When yttrium oxytungstate (P2_12_12_1) is calculated with DFT-HSE06, the calculated lowest direct bandgap is 4.85 eV and the calculated band-gap energy (incl. SOC) is 4.78 eV.